compound	symmetry	case	functional	result
orthorhombic NaLaHf<sub>2</sub>O<sub>6</sub> (sodium lanthanum hafnium oxide)	Cmmm	-	HSEsol	calculated electronic band gap 4.31 eV
Ni2In	P63/mmc	on the lattice of Cu2In	r2SCAN	calculated electronic band gap 0.00 eV
trigonal ordered Cd<sub>0.5</sub>Zn<sub>0.5</sub>S	P3m1	+0.75% uniaxial deformation along [1-100]	PBE	calculated electronic band gap 1.30 eV
Hf2W2CN3	P-6m2	-	PET-OMat-S (machine-learned potential)	Voigt–Reuss–Hill shear modulus 149.6 GPa; Young's modulus E in the Hill approximation 382.6 GPa; stiffness matrix element C11 443.6 GPa; stiffness matrix element C12 138.8 GPa; stiffness matrix element C13 228.1 GPa; stiffness matrix element C33 569.1 GPa